First-principles data

compound  space group  system  functional  calculated first bright exciton energy (based on the G0W0 gap) [eV]
Si6B2As4O21  P3  gap: G0W0  the Bethe-Salpeter equation (on r2SCAN's bands, from G0W0's gap)  6.33
S2O5  P-1  gap: G0W0  the Bethe-Salpeter equation (on r2SCAN's bands, from G0W0's gap)  5.48
TiAs2O7  C2  gap: G0W0  the Bethe-Salpeter equation (on r2SCAN's bands, from G0W0's gap)  4.33
Ba3Sc2WO9  P-3m1  gap: G0W0  the Bethe-Salpeter equation (on r2SCAN's bands, from G0W0's gap)  4.30
In2(BF4)F  P-1  gap: G0W0  the Bethe-Salpeter equation (on r2SCAN's bands, from G0W0's gap)  4.27
RbHSO4  P1  gap: G0W0  the Bethe-Salpeter equation (on r2SCAN's bands, from G0W0's gap)  8.23
CsTaF6  R-3  gap: G0W0  the Bethe-Salpeter equation (on r2SCAN's bands, from G0W0's gap)  7.80
CdTi(BO3)2  P-31c  gap: G0W0  the Bethe-Salpeter equation (on r2SCAN's bands, from G0W0's gap)  4.27
AlO(OH)  R3m  gap: G0W0  the Bethe-Salpeter equation (on r2SCAN's bands, from G0W0's gap)  8.97
antiferroelectric KCN  -  gap: G0W0  the Bethe-Salpeter equation (on r2SCAN's bands, from G0W0's gap)  6.46
VSbO4  P21/m  gap: G0W0  the Bethe-Salpeter equation (on r2SCAN's bands, from G0W0's gap)  3.38